Computed values

1. Lu-doped polar orthorhombic ZrO2 (Pca2₁) with Lu on 6.25% of cation sites and charge-compensating vacancies on 1.56% of O sites, (111) film at 0% biaxial strain, one quasi-random Zr30Lu2O63 cell, uniform polarization reversal with the polar and spacer layers swapping roles: r²SCAN+rVV10 mean travel of the anions relative to the cations 0.534 Å, effective charge of an anion over its travel -1.97 e